First-principles data

Crystal & Symmetry & System & experiment & Method & Remark & Calculated energy gap [eV] \\
\hline
tetragonal Hf$_3$Os$_2$Tl & P4/mmm, No. 123 & - & - & r²SCAN & - & 0.00 \\
ilmenite-type O$_3$TiZn & - & start: r²SCAN & band gap = 3.1 eV & GW (G0W0 from r²SCAN) & - & 5.12 \\
Mg4CdO5 & I4/m & - & - & HSE & - & 4.00 \\
monoclinic BrC$_2$IO$_2$Os & Cc, No. 9 & - & - & HSE & - & 3.06 \\
hexagonal CsLuO$_2$ & P6$_3$/mmc, No. 194 & - & - & DD-r²SCANH with spin-orbit coupling & - & 5.11 \\
trigonal Mg$_3$Mo$_2$Se$_7$ & P312, No. 149 & - & - & HSE06+D3 & - & 0.94 \\
rhombohedral In$_{31}$S$_{32}$SbSn$_8$ & R3, No. 146 & - & - & HSEsol & - & 1.32 \\
trigonal Al$_{35}$P$_{35}$Si$_2$ & P3m1, No. 156 & - & - & HSE & - & 2.15 \\
monoclinic O$_6$Sn$_5$ & C2/c, No. 15 & - & - & HSE & - & 2.23 \\
triclinic KMnS$_2$ & P$\bar{1}$, No. 2 & - & - & HSE & - & 1.90 \\
rhombohedral AsHoOZn & R$\bar{3}$m, No. 166 & - & - & HSE & 4f levels left out & 1.29 \\
SiTe3O8 & Ia-3 & - & - & HSE & - & 4.76 \\